{"formula": "a 2-atom Mo cluster on chlorinated monoclinic HfO2(-111), with 2.3 terminal Cl and 6.9 bridging Cl per nm²", "case": "lowest form found, including any reaction with the surface", "xc": "HSE06+D3(BJ)//r²SCAN+rVV10", "remark": "the same calculation in r2SCAN+rVV10 missed its lab check; may include a change of the surface itself; it reacts with the surface, and a lower structure may well be missing; the program warned about an electronic state", "Eb = [n E_adatom/slab − E_cluster/slab − (n − 1) E_slab]/n [eV]": 1.24}
{"formula": "gas-phase silylation TS for SiH2Cl2 + Si2Cl6 → SiH2ClSiCl3 + SiCl4", "case": "singlet pathway", "xc": "ωB97X-D3(BJ)", "Si-Cl distance (forming bond) [Å]": 2.15, "BO_Mayer(Si–Cl) of the forming bond": 0.85}
{"formula": "CF4 on Si(100)-(2×1) with each dimer atom capped by a single H", "case": "adsorbed without dissociation, 0.85/nm²", "xc": "ωB97M-V//r²SCAN+rVV10", "remark": "not checked against measurements", "E_slab+ads − E_slab − E_ads,free [eV]": -0.20}
{"formula": "vapor-phase MgCl(NH2) splitting into neutral MgCl and NH2 fragments", "xc": "r²SCAN-D4//ωB97X-D3(BJ)", "remark": "not checked against measurements", "bond dissociation energy (BDE) at 0 K [eV]": 3.31}
{"formula": "the reaction SiCl2I2* → SiClI2* + Cl* on Si-terminated CoSi2(111)", "xc": "harmonic transition-state theory on rev-vdW-DF2", "remark": "this method missed its lab check on barriers", "log10(kf/s⁻¹) at 200 °C": 3.8, "log10(kf/s⁻¹) at 300 °C": 5.5, "log10(kf/s⁻¹) at 400 °C": 6.7, "log10 of the reverse rate coefficient in s⁻¹ per surface site at 300 °C, for unit coverages of the reacting species": -3.0, "log10 of the reaction probability per gas-surface collision at 300 °C": -7.2}
{"formula": "(2×1)-reconstructed Si0.5Ge0.5(100) surface with each dimer atom capped by a single H", "case": "cell's unreacted Ge-H bonds (4, held in place) around the step Si-H* + SiMe3(NMe2) → Si-SiMe3* + HNMe2, 1.2 nm² surface cell", "xc": "PBEsol Born charges", "remark": "not checked against measurements; one random arrangement of the alloy; rough, from few k-points", "total infrared stretching intensity before the reaction step, polarised perpendicular to the surface [km/mol]": 102}
{"formula": "Ru(ads) on the CsCl-type RuAl(111) surface (Al termination)", "case": "non-reconstructed surface, lowest-γ termination", "xc": "RPBE + transition-state theory with r²SCAN vibrations", "remark": "the same calculation in r2SCAN missed its lab check on pure metals' adatoms; this ideal face wouldn't be stable in equilibrium; uses lower magnetic states in which it wasn't relaxed", "decimal logarithm of the defect diffusivity in cm²/s at 300 °C": -12.6, "base-10 logarithm of the surface mass-transport coefficient δD in cm³ s⁻¹ at 100 °C, stoichiometric material": -30.6, "base-10 logarithm of the surface mass-transport coefficient δD in cm³ s⁻¹ at 300 °C, stoichiometric material": -23.9, "base-10 logarithm of the surface mass-transport coefficient δD in cm³ s⁻¹ at 400 °C, stoichiometric material": -22.1}
{"formula": "zinc-blende indium phosphide", "sg": "F-43m, cubic", "case": "interstitial boron (B_{i}), atoms exchanged with reservoirs of the pure elements", "xc": "DFT-HSE06", "remark": "a lower state may be missing; not checked against measurements", "E_form (EF at midgap) [eV]": 3.44, "equilibrium charge state for a mid-gap Fermi level [e]": 1, "defect formation energy of the +3 charge state for EF at the valence band edge [eV]": 1.99, "defect formation energy of the +1 charge state for EF at the valence band edge [eV]": 2.73, "defect formation energy of the 0 charge state for EF at the valence band edge [eV]": 4.11}
{"formula": "the reaction Ta((CH3)3CN)(N(CH3)2)3* → Ta((CH3)3CN)(CH3NCH2)(N(CH3)2)2* + H* on N-terminated ε-TaN(10-11)", "xc": "harmonic transition-state theory on rev-vdW-DF2", "remark": "this method missed its lab check on barriers", "log10(kf/s⁻¹) at 200 °C": 11.6, "log10(kf/s⁻¹) at 300 °C": 11.9, "log10(kf/s⁻¹) at 400 °C": 12.1, "log10 of the reverse rate coefficient in s⁻¹ per surface site at 300 °C, for unit coverages of the reacting species": 1.7, "log10 of the reaction probability per gas-surface collision at 300 °C": 0.0}
{"formula": "uncovered Mo(110) compared with a SiOCH surrogate, methylated amorphous SiO2 carrying 2.8 Si-bound CH3 and 1.4 OH per nm²", "case": "initial uptake of tricarbonyl(cycloheptatriene)molybdenum with no inhibitor, precursor partial pressure 10 Pa", "xc": "transition-state theory on rev-vdW-DF2//r²SCAN+rVV10 (no better than guessing on published processes)", "remark": "this method missed its lab check on sticking probabilities; first steps on ideal surfaces, not a film's selectivity; one patch of a glass that a learned potential made; the limits are for a further step that takes 1 s or no time; the slab may have a lower form; this approach missed its lab check on selectivity; uptake on Mo(110) may be too high; uptake on SiOCH may be too low", "lower limit of log_10[R_uptake(Mo(110))/R_uptake(SiOCH)] at 150 °C": 8.4, "lower limit of log_10[R_uptake(Mo(110))/R_uptake(SiOCH)] at 250 °C": 8.1, "lower limit of log_10[R_uptake(Mo(110))/R_uptake(SiOCH)] at 350 °C": 7.8, "upper limit of the log10 uptake-rate ratio Mo(110)/SiOCH at 150 °C": 14.7, "upper limit of the log10 uptake-rate ratio Mo(110)/SiOCH at 250 °C": 15.5, "upper limit of the log10 uptake-rate ratio Mo(110)/SiOCH at 350 °C": 14.4}
{"formula": "gaseous Zr(NMe2)2(OH)", "case": "name: bis(dimethylamido)(hydroxo)zirconium", "xc": "ωB97M-V without VV10//ωB97X-D3(BJ)", "remark": "not checked against measurements", "isotropic static electronic polarizability [Å³]": 19.8}
{"formula": "beta-PdBi", "case": "r²SCAN geometry, b < a < c setting", "xc": "r²SCAN + Boltzmann transport with a constant mean free path", "remark": "this method missed its lab check; the bands' parts of the mean Hall coefficient nearly cancel, so unequal scattering could change even its sign", "low-field Hall coefficient R0 for H ∥ a at T = 295 K [×10⁻¹⁰ m³/C]": 0.253, "ordinary low-field Hall coefficient RH for B ∥ b at 295 K (negative for electrons) [×10⁻¹⁰ m³/C]": 2.00, "ordinary Hall coefficient R0 in the low-field limit (T = 295 K, H ∥ c, negative for electrons) [×10⁻¹⁰ m³/C]": 1.10, "directional mean of the ordinary Hall coefficient for ωcτ ≪ 1 at 295 K (RH < 0 for electrons) [×10⁻¹⁰ m³/C]": 1.12}
{"formula": "gas-phase dissociative electron attachment e⁻ + 1-C4F8 → CF3CF2CFCF⁻ + F", "case": "parent molecule: octafluoro-1-butene", "xc": "r²SCAN-D4//ωB97X-D3(BJ)", "remark": "not checked against measurements", "0 K thermochemical threshold energy [eV]": 2.59}
{"formula": "amorphous WO3 with an OH density of 4.1 nm⁻², as a model of native W oxide", "case": "reaction O-H* + RuCp2 → O-Ru(C5H5)* + CpH (RuCp2 = bis(cyclopentadienyl)ruthenium), surface cell area 1.46 nm²", "xc": "r²SCAN+rVV10", "remark": "not checked against measurements; one patch of a glass that a learned potential made; other bonds change too", "energy of the separated products relative to the separated reactants [eV]": 0.31, "product desorption energy [eV]": 0.42}
{"formula": "the reaction RhH(PF3)4* → RhH(PF3)3* + PF3* on Al/Rh-terminated RhAl(110)", "xc": "harmonic transition-state theory on r²SCAN+rVV10//rev-vdW-DF2", "remark": "the same calculation in rev-vdW-DF2 missed its lab check on barriers", "log10(kf/s⁻¹) at 200 °C": 6.7, "log10(kf/s⁻¹) at 300 °C": 7.9, "log10(kf/s⁻¹) at 400 °C": 8.6, "log10 of the reverse rate coefficient in s⁻¹ per surface site at 300 °C, for unit coverages of the reacting species": -22.9, "log10 of the reaction probability per gas-surface collision at 300 °C": -3.9}
{"formula": "amorphous Al2O3 with 7.2 OH per 100 Å² of surface", "case": "reaction Mo(cht)(CO)3 → Mo(cht)(CO)2* + CO (Mo(cht)(CO)3 = tricarbonyl(cycloheptatriene)molybdenum) at a full inhibitor layer of acetylacetone (enol) (bound by Hacac + OH* → C5H7O2* + H2O; 3.6 per nm²), less one molecule per cell,, surface cell area 1.11 nm²", "xc": "HSE06-D3(BJ)//r²SCAN+rVV10", "remark": "not checked against measurements; one patch of a glass that a learned potential made; the slab has a lower form", "reaction energy with the products still adsorbed, referenced to the separated reactants [eV]": 1.97, "energy of the separated products relative to the separated reactants [eV]": 1.79}
{"formula": "reaction Ru(tmm)(CO)3* → Ru(tmm)(CO)2* + CO* on Ru(0001) precovered with 7.5 NH per nm²", "case": "1.59 nm² cell, tmm: trimethylenemethane", "xc": "harmonic transition-state theory on RPBE//rev-vdW-DF2", "remark": "the barrier may be too high, as the path starts above the reactants' lowest state; an earlier saddle may be higher; may be too fast, as any rise to the separated fragments isn't counted", "common logarithm of the reaction probability per surface collision from the gas phase at 300 °C, layer blocking not included": -13.8}
{"formula": "p(2×1)-O/Mo(110) (0.5 ML, threefold hollow)", "case": "surface Mo atom (bonded to O and 10 Mo, and to C of the adsorbate; 1.2 Å below the adsorbate-free surface's top heavy atom) beside intact adsorbed 3-hexyne, adsorbed at a surface density of 0.89 × 10¹⁴ per cm²", "xc": "r²SCAN+rVV10", "remark": "a bond of the surface opens", "length of the Mo–O bond [Å]": 2.04, "smallest bonded Mo–Mo distance [Å]": 2.58, "longest Mo–Mo bond [Å]": 3.18, "Mo–C(ads) bond length [Å]": 2.18}
{"formula": "Ni(PF3)4 adsorbed on α-cristobalite SiO2(101) with 4.9 single silanols per nm²", "case": "coverage 0.61 per nm², intact", "xc": "rev-vdW-DF2//r²SCAN+rVV10", "remark": "the same calculation in r2SCAN+rVV10 missed its lab check", "E_slab+ads − E_slab − E_ads,free [eV]": -0.57}
{"formula": "an O vacancy with added N near the interface of amorphous Al2O3 on amorphous InGa3Zn2O8", "case": "0.3 Å into the amorphous InGa3Zn2O8 from interface 1", "xc": "DFT-r2SCAN", "remark": "one site in one model; the glass itself may hold the carrier; the same calculation in HSE06 missed its lab check", "defect level (0/-1) above EV of a-InGa3Zn2O8 [eV]": 1.59}
{"formula": "porous organosilicate glass (SiCOH) with two methyl groups to three Si (modelled as Si27C18O45H54)", "case": "reaction Si-CH3 + NH3 → Si-NH2 + CH4 of one molecule with one Si-CH3 bond, at one 1.83 Å bond picked as typical, with the attacked Si bonded to 3 O and 1 C, and the leaving C to 3 H and 1 Si at angles of 110°, 110° and 112° to the bond", "xc": "r²SCAN+rVV10", "remark": "this method missed its lab check on reaction energies; the glass is a bond-switching model", "Gibbs energy of reaction ΔrG (25 °C, by-product as a free gas, all partial pressures 1 bar) [eV]": -0.65, "Gibbs energy of reaction ΔrG (400 °C, by-product as a free gas, all partial pressures 1 bar) [eV]": -0.62, "Gibbs energy of reaction ΔrG (900 °C, by-product as a free gas, all partial pressures 1 bar) [eV]": -0.56}
{"formula": "Pca2₁ Hf0.5Zr0.5O2 with 3.12% Mg on cation sites, compensated by vacancies on 1.56% of O sites", "case": "(111) layer biaxially strained by -2%, one Zr16Hf15MgO63 quasirandom cell, no configurational averaging", "xc": "r²SCAN+rVV10", "mass per unit volume [g/cm3]": 8.179, "effective polar phonon wavenumber [cm-1]": 317}
{"formula": "cubic boron nitride", "sg": "F-43m, cubic", "case": "slip by 1/2[1-10] on the (111) plane, shuffle-set slip", "xc": "LDA on r²SCAN geometries", "remark": "not checked against measurements", "unstable stacking-fault energy, relaxed only along the normal [mJ/m²]": 7367}
{"formula": "Hf0.5Zr0.5O2 in the polar orthorhombic Pca2_1 structure with La replacing 3.12% and Sc replacing 3.12% of the cations, charge-balanced by vacancies on 1.56% of the O sites", "case": "no applied stress, Hf15Zr15LaScO63 quasirandom supercell (one configuration), homogeneous reversal via polar-spacer layer interchange", "xc": "DFT-r2SCAN", "remark": "not checked against measurements", "end-point energy difference of the switching path (final minus initial) at fixed dopant arrangement [meV per formula unit]": 14.0, "Ps along c (ΔP/2) [μC/cm²]": 46.5}
{"formula": "β-Si3N4(10-10) with 4.5 NH2 and 4.5 NH per nm²", "case": "Hf atom (bonded to 4 Cl, and to 2 N of the surface) of intact adsorbed HfCl4, coverage 0.76 per nm²", "xc": "PBEsol ΔSCF on r²SCAN+rVV10 geometries", "remark": "its lab check passed, but had no case like this; its calibration, in a metal, may not carry over; less sure for a transition metal in a compound", "Hf 4f7/2 binding energy (referenced to the vacuum level of the adsorbate-free surface, calibrated to one measured line) [eV]": 20.69}
{"formula": "the reaction CN* → C* + N* on Co/Si-terminated CoSi(100)", "xc": "rev-vdW-DF2", "remark": "not checked against measurements; the surface itself rearranges", "reaction energy for separately adsorbed reactants and products [eV]": 1.06}
{"formula": "gaseous RuCp(SiH3)(CO)2⁺", "case": "doublet, cation of: dicarbonyl(cyclopentadienyl)(silyl)ruthenium", "xc": "ωB97X-D3(BJ)", "angle between the Ru–C and Ru–Si bonds [°]": 80, "cyclopentadienyl–ruthenium–silicon angle [°]": 108}
{"formula": "antipolar orthorhombic Pbca Hf0.5Zr0.5O2 with a calcium cation fraction of 3.12% and a compensating oxygen-vacancy concentration of 1.56% of O sites", "case": "lattice-matched to the polar phase's (001) plane under +2% biaxial strain, own minimum-energy orientation, cation disorder from a single Zr16Hf15CaO63 SQS", "xc": "HSE06 on r²SCAN+rVV10 geometries", "remark": "not checked against measurements", "film energy relative to the polar orthorhombic phase (Pca2_1) film [meV per formula unit]": -17.1}
{"formula": "zinc-blende InAs", "sg": "F-43m", "case": "P on In's site, charge +2, no free-carrier scattering, 1e20 defects/cm³", "xc": "HSE06 (partly with r²SCAN force constants) + T-matrix and Boltzmann transport", "remark": "the same calculation in r2SCAN missed its lab check on dopants that give free carriers; the defect's scattering is probably a little low", "κL (300 K, defect IFC perturbation only) [W m⁻¹ K⁻¹]": 19.6}
{"formula": "amorphous multicomponent oxide with In, Ga and Zn cations in a mole ratio of 2:1:2", "case": "Zn atom (neighbours O at 1.91, 1.92, 1.95 and 1.98 Å; nearest metal Zn at 2.81 Å; 2.4 Å from the defect) at interstitial H (charge +1; as a hydroxyl; nearest metals Zn at 2.4 Å, In at 2.5 Å, Ga at 2.5 Å, Ga at 2.5 Å and Zn at 2.6 Å)", "xc": "HSE06 ΔSCF on r²SCAN geometries", "remark": "not checked against measurements; a learned potential made the glass; without the cell's charged background, about 0.2 eV higher per unit of positive charge", "Zn 2p core-level shift (CLS) from the mean Zn binding energy in the pristine film [eV]": 0.05}
{"formula": "breaking of the Si-N bond in a cluster model of SiBN, Si(OH)3-NHBH2, by HF with H3O⁺ participation in the aqueous phase", "case": "associative mechanism, 3 additional explicit waters, preformed etchant complex at 1 mol/L", "xc": "r²SCAN-D4/SMD//B3LYP-D4", "remark": "this method missed its lab check", "G_rel of the reactant complex (RC) at 25 °C, with the infinitely separated reactants set to zero [kJ/mol]": 22.2, "ΔG_TS1 vs. isolated reactants (Si–F bond making plus 3 H transfers, T = 25 °C) [kJ/mol]": 57.6, "Gibbs free energy of the first intermediate (adduct) relative to the separated reactants at 25 °C [kJ/mol]": 18.9, "Gibbs energy ΔG at 25 °C of transition state 2 (2 hydrogen transfers) referenced to infinitely separated reactants [kJ/mol]": 56.8, "G(INT2, adduct) − G(separated reactants) at 25 °C [kJ/mol]": 55.8, "free energy of adduct intermediate IM3 with respect to the isolated reactants at 25 °C [kJ/mol]": 22.9}
{"formula": "amorphous Ga-Zn oxide (Ga:Zn = 5:1)", "case": "metal with the most spin at an O vacancy holding one H (charge 0; with one electron trapped on metals)", "xc": "DFT-r2SCAN", "remark": "not checked against measurements; a learned potential made the glass; this method's Ga and In couplings were 30 to 70% too small in two measured radicals; the isotropic part lacks core polarization; such forms are almost never the stable ones; some sites may ionize in a larger cell; some sites aren't minima in HSE06", "isotropic ⁶⁹Ga hyperfine coupling (mean over 21 sites where that is Ga) [MHz]": 2226, "isotropic ⁶⁹Ga hyperfine coupling (lowest of 21 sites where that is Ga) [MHz]": 959, "isotropic ⁶⁹Ga hyperfine coupling (highest of 21 sites where that is Ga) [MHz]": 4788, "scatter (1σ) of the isotropic ⁶⁹Ga hyperfine coupling (over 21 sites where that is Ga) [MHz]": 1128, "isotropic ⁶⁹Ga hyperfine coupling (mean over the 13 sites where it's bonded to 3 O) [MHz]": 2181, "isotropic ⁶⁹Ga hyperfine coupling (mean over the 4 sites where it's bonded to 3 O and 1 H) [MHz]": 2166}